TlPaO₄ [R3̄m] by DFT (PBEsol) -> V/N 13.2 A^3/atom